Task: estimate the hybrid DFT (HSE06) result for Ba5Pd2Sn (Fmmm).
Answer: theoretical electronic gap between occupied and empty levels 0.000 eV

Q: What does SCAN0 give for As substituting for O (site 2 of 3) in ZnSO4 (Pnma) (3.12% As)?
A: The theoretical electronic gap between occupied and empty levels is 3.453 eV, the net spin magnetic moment per cell is 1 Bohr magnetons and the largest atomic spin magnetic moment is 0.439 Bohr magnetons.

Task: estimate the r²SCAN+rVV10 result for a neutral vacancy on the Cl sublattice (8-fold site) in α-Y₂NCl₃ (24-atom cell).
Answer: theoretical electronic gap between occupied and empty levels 0.000 eV

Task: estimate the GFN1-xTB (tight binding) result for As at the Se position (site 3 of 8) in Zr₂SnPtSe₈ (P3m1) (1 in 32).
Answer: theoretical electronic gap between occupied and empty levels 0.000 eV

Task: estimate the hybrid DFT (HSE06) result for Si substituting for P (site 1 of 2) in Ga4NP3 (Pmm2) (1 in 12).
Answer: theoretical electronic gap between occupied and empty levels 0.000 eV

Q: What does rVV10 give for Te substituting for Cl (2-fold site) in TaOCl2Br (C2/m) (1 in 12)?
A: The theoretical electronic gap between occupied and empty levels is 0.714 eV.

Q: What does HISS give for a neutral Li-on-Br antisite in Li₂PdBr₆ (P3̄1m) (27-atom cell)?
A: The theoretical electronic gap between occupied and empty levels is 1.741 eV.

Task: estimate the DFT (PBEsol) result for Sn at the Tl position in KTlTe₂ (I4/mcm) (1 in 8).
Answer: theoretical electronic gap between occupied and empty levels 0.000 eV

Q: What does vdW-DF-cx give for a neutral Al vacancy (next to 1 As and 3 P) in InAl3P3As (C2) (48-atom cell)?
A: The theoretical electronic gap between occupied and empty levels is 0.115 eV.

Task: estimate the DFT (LDA) result for chalcopyrite AgInS2 (I-42d).
Answer: theoretical electronic gap between occupied and empty levels 0.174 eV

Q: What does hybrid DFT (HSE06) give for S substituting for P in In6PAs2Sb3 (P3m1) (1 in 4)?
A: The theoretical electronic gap between occupied and empty levels is 0.000 eV.

Q: What does hybrid DFT (HSE06) give for Re at the Zn position in cubic ZnO₂ (1 in 8)?
A: The theoretical electronic gap between occupied and empty levels is 0.000 eV, the net spin magnetic moment per cell is 7 Bohr magnetons and the largest atomic spin magnetic moment is 0.739 Bohr magnetons.